crystal & symmetry & expt. & functional & result \\
\hline
AgNdTe₂ & #164 & - & HSEsol & density 7.21 g/cm³; energy above competing phases 45 meV/atom \\
barium zinc tungstate (Ba₂ZnWO₆) & #166 & - & DFT-r2SCAN & density 7.39 g/cm³; energy above competing phases 29 meV/atom; cohesive energy 5.73 eV/atom \\
wurtzite ZnTe & P63mc & ZnTe (F-43m): density = 5.636 g/cm³ (300 K), cohesive energy = 2.4 eV per atom & DFT-PBE & density 5.43 g/cm³; energy above competing phases 6 meV/atom; cohesive energy 2.22 eV/atom \\
F₃LiMn & #161 & - & DFT-r2SCAN & density 3.62 g/cm³; energy above competing phases 16 meV/atom; cohesive energy 4.48 eV/atom \\